Relaxed structures from a DFT study of these cases:
- the reaction Ni(CO)* + CO(g) → Ni(CO)2* at the added Ni atom (originally bonded to 3 Ni) on Ni(111) with an adatom
- the reaction Ni(CO)2* → Ni(CO)2(g) at the added Ni atom (originally bonded to 3 Ni) on Ni(111) with an adatom
- the reaction Ni* + 2 CO(g) → Ni(CO)2(g) at the added Ni atom (originally bonded to 3 Ni) on Ni(111) with an adatom
- the etch reaction Ni(s) + 2 CO(g) → Ni(CO)2(g) of bulk Ni (Fm-3m)
- the added Ni atom (originally bonded to 3 Ni) carrying 1 CO on Ni(111) with an adatom
- the added Ni atom (originally bonded to 3 Ni) carrying 2 CO on Ni(111) with an adatom

They can include metastable forms and reference structures, such as a clean host or a free molecule. Learned potentials proposed many of the starting structures, and made any amorphous part.

A slab (2 C, 76 Ni and 2 O atoms, net moment 56.1 μB), relaxed in r2SCAN+rVV10 with the first 25 atoms held:
80
Lattice="12.2514 0 0 6.1257 10.61 0 0 0 25" pbc="T T F"
Ni 1.225 0.707 6
Ni 3.675 0.707 6
Ni 6.126 0.707 6
Ni 8.576 0.707 6
Ni 11.026 0.707 6
Ni 2.45 2.829 6
Ni 4.901 2.829 6
Ni 7.351 2.829 6
Ni 9.801 2.829 6
Ni 12.251 2.829 6
Ni 3.675 4.951 6
Ni 6.126 4.951 6
Ni 8.576 4.951 6
Ni 11.026 4.951 6
Ni 13.477 4.951 6
Ni 4.901 7.073 6
Ni 7.351 7.073 6
Ni 9.801 7.073 6
Ni 12.251 7.073 6
Ni 14.702 7.073 6
Ni 6.126 9.195 6
Ni 8.576 9.195 6
Ni 11.026 9.195 6
Ni 13.477 9.195 6
Ni 15.927 9.195 6
Ni 2.453 1.418 7.972
Ni 4.899 1.411 7.975
Ni 7.353 1.418 7.985
Ni 9.801 1.416 7.981
Ni 12.25 1.418 7.978
Ni 3.694 3.546 7.997
Ni 6.11 3.532 7.953
Ni 8.58 3.542 7.974
Ni 11.011 3.547 8.001
Ni 13.477 3.539 7.988
Ni 4.903 5.651 7.982
Ni 7.349 5.667 7.953
Ni 9.807 5.661 7.961
Ni 12.243 5.663 7.983
Ni 14.702 5.656 7.987
Ni 6.132 7.759 7.99
Ni 8.581 7.771 7.989
Ni 11.031 7.761 7.991
Ni 13.479 7.777 7.977
Ni 15.93 7.775 7.983
Ni 7.351 9.897 7.975
Ni 9.799 9.898 7.977
Ni 12.251 9.9 7.98
Ni 14.706 9.902 7.974
Ni 17.157 9.897 7.98
Ni 6.115 2.082 9.949
Ni 7.311 4.197 9.909
Ni 2.449 0 9.96
Ni 1.23 2.113 9.957
Ni 3.675 2.117 9.956
Ni 8.582 2.118 9.964
Ni 11.03 2.112 9.96
Ni 2.458 4.239 9.965
Ni 12.278 4.231 9.965
Ni 6.118 6.353 10.034
Ni 8.583 6.395 9.964
Ni 11.033 6.36 10.05
Ni 13.483 6.367 9.961
Ni 15.91 6.375 9.967
Ni 4.905 8.483 9.956
Ni 7.349 8.492 9.954
Ni 9.806 8.511 9.954
Ni 12.259 8.488 9.957
Ni 14.703 8.491 9.959
Ni 6.127 10.609 9.959
Ni 11.026 10.603 9.958
Ni 13.484 10.602 9.962
Ni 15.929 10.603 9.961
Ni 4.909 4.246 10.084
Ni 9.797 4.247 10.05
C 6.184 4.929 11.335
C 10.059 5.641 11.449
Ni 8.28 4.965 11.831
O 6.399 4.975 12.547
O 9.998 5.711 12.669

A slab (2 C, 76 Ni and 2 O atoms, net moment 56.1 μB), relaxed in r2SCAN+rVV10 with the first 25 atoms held:
80
Lattice="12.2514 0 0 6.1257 10.61 0 0 0 25" pbc="T T F"
Ni 1.225 0.707 6
Ni 3.675 0.707 6
Ni 6.126 0.707 6
Ni 8.576 0.707 6
Ni 11.026 0.707 6
Ni 2.45 2.829 6
Ni 4.901 2.829 6
Ni 7.351 2.829 6
Ni 9.801 2.829 6
Ni 12.251 2.829 6
Ni 3.675 4.951 6
Ni 6.126 4.951 6
Ni 8.576 4.951 6
Ni 11.026 4.951 6
Ni 13.477 4.951 6
Ni 4.901 7.073 6
Ni 7.351 7.073 6
Ni 9.801 7.073 6
Ni 12.251 7.073 6
Ni 14.702 7.073 6
Ni 6.126 9.195 6
Ni 8.576 9.195 6
Ni 11.026 9.195 6
Ni 13.477 9.195 6
Ni 15.927 9.195 6
Ni 2.452 1.411 7.972
Ni 4.902 1.413 7.988
Ni 7.359 1.42 7.983
Ni 9.782 1.42 7.991
Ni 12.248 1.419 7.977
Ni 3.679 3.536 7.978
Ni 6.142 3.544 8.001
Ni 8.575 3.53 7.96
Ni 11.016 3.537 7.989
Ni 13.472 3.539 7.975
Ni 4.902 5.657 7.981
Ni 7.353 5.652 7.973
Ni 9.809 5.656 7.952
Ni 12.23 5.664 7.99
Ni 14.694 5.657 7.979
Ni 6.128 7.777 7.985
Ni 8.58 7.796 7.955
Ni 11.018 7.782 7.981
Ni 13.47 7.78 7.983
Ni 15.925 7.777 7.974
Ni 7.349 9.906 7.975
Ni 9.8 9.883 7.997
Ni 12.249 9.903 7.987
Ni 14.697 9.902 7.978
Ni 17.15 9.904 7.98
Ni 8.553 6.424 9.907
Ni 7.322 8.517 9.949
Ni 2.447 0.003 9.956
Ni 12.246 0.004 9.958
Ni 1.226 2.123 9.96
Ni 3.666 2.122 9.957
Ni 6.101 2.105 9.966
Ni 8.567 2.118 10.049
Ni 11.044 2.105 9.954
Ni 4.89 4.245 9.96
Ni 7.356 4.246 10.05
Ni 9.822 4.223 9.963
Ni 12.256 4.243 9.954
Ni 14.7 4.244 9.959
Ni 6.118 6.362 9.964
Ni 11.018 6.379 10.035
Ni 13.47 6.364 9.956
Ni 15.92 6.368 9.961
Ni 12.267 8.498 9.967
Ni 14.704 8.484 9.959
Ni 17.142 8.485 9.962
Ni 11.019 10.606 9.964
Ni 13.475 10.603 9.96
Ni 15.923 10.603 9.957
Ni 9.799 8.48 10.082
C 9.749 7.035 11.333
C 8.431 3.323 11.447
Ni 8.737 5.202 11.83
O 9.676 6.831 12.545
O 8.524 3.343 12.668

A molecule (2 C, 1 Ni and 2 O atoms), relaxed in r2SCAN+rVV10:
5
pbc="F F F"
Ni -0.151 -0.694 0.126
C 1.238 -0.198 1.037
O 2.127 0.309 1.552
C -1.285 -0.017 -0.998
O -1.928 0.599 -1.717
